First-principles data

| Formula | Space group | Case | Method | Remark | Result |
|---|---|---|---|---|---|
| Cu2ZrTe3 | C2/m | N on Te's site, site 4i at 0.08 0 0.82, in the growth that favours it most | r²SCAN+rVV10 with HSE06 band edges | - | formation energy (charge 0, Fermi level at VBM) 1.54 eV; formation energy (charge -1, Fermi level at VBM) 1.56 eV |
| L-LiTa₃O₈ | - | - | DFT (r2SCAN) | - | cohesive energy Ec including the spin-orbit interaction 6.94 eV atom⁻¹ |
| BaCuSi | P213 | (100) surface, ending in Si over Ba | DFT (r2SCAN) | - | E_surf 0.79 J m⁻² |
| Ba5Pt2O9 | P321 | Pt vacancy, site 2d at 1/3 2/3 0.9, in the growth that favours it most | r²SCAN with HSE06 band edges | - | defect formation energy at mid-gap 0.95 eV |
| Pd3Tl2S2 | R-3m | (10-11) surface, ending in S over Pd2Tl | DFT (r2SCAN) | - | work function 5.37 eV |
| Cd₃BeS₄ | No. 121 | point defect N_S | r²SCAN with HSE06 band edges | - | (+2/+1) double donor level above the valence band 0.27 eV; (+2/+1) double donor level below the conduction band 2.43 eV; (+1/-1) transition level above the valence band 0.84 eV; (+1/-1) transition level below the conduction band 1.86 eV |
| SnTe | No. 62 | point defect V_Te, in the growth that favours it most | r²SCAN+rVV10 with HSE06 band edges | further charges may be stable | formation energy (charge +2, Fermi level at VBM) 1.04 eV; formation energy (charge +1, Fermi level at VBM) 1.47 eV; formation energy (charge 0, Fermi level at VBM) 1.42 eV |
| (0 0 1) AlV₃O₉ surface | No. 15 | terminated by half a layer of AlO, with O beneath, from the bulk band edges | DFT (r2SCAN) | - | ionisation energy 8.28 eV |
| (101̄4) Ti₂CN surface | No. 166 | Ti₂CN-terminated, with Ti₂CN beneath | DFT (r2SCAN) | - | outward relaxation of surface Ti atoms relative to the slab center -0.11 Å; outward relaxation of surface N atoms relative to the slab center 0.00 Å; outward relaxation of surface C atoms relative to the slab center 0.04 Å |
| Hg(NO₃)I | No. 62 | - | r²SCAN+rVV10 | - | ΔEf -0.38 eV atom⁻¹ |
| Cd3BeTe4 | P-43m | Al on Be's site | hybrid DFT (HSE06) | - | (+1/0) donor level above the valence band 2.08 eV; (+1/0) donor level below the conduction band 0.02 eV |
| SrZn₂ | No. 74 | neutral point defect V_Zn, Zn-rich | DFT (r2SCAN) | - | E_f (unrelaxed) 1.06 eV |
| monoclinic ZrO₂ | - | F_O–Ti_Zr complex | hybrid DFT (HSE06) | the host may rearrange around Ti_Zr(+2) | complex binding energy (Fermi level at the host's own trapped hole's level, positive means attraction) -0.16 eV |
| Ag₃CuIn₄Te₈ | No. 81 | neutral point defect V_Cu, Cu-rich | r²SCAN+rVV10 | - | E_f (unrelaxed) 0.44 eV |
| Rb₄Th₂(P₂Se₆)₃ | No. 2 | point defect Sb_Se, site 2i at 0.11 0.27 0.83 | hybrid DFT (HSE06) | - | (+1/0) donor level above the valence band 1.25 eV; (+1/0) donor level below the conduction band 1.08 eV; (0/-1) acceptor level above the valence band 1.29 eV; (0/-1) acceptor level below the conduction band 1.04 eV |
| Ba2MgO3 | C2/c | (001) surface, ending in O over Ba | DFT (r2SCAN) | - | E_surf 0.79 J m⁻² |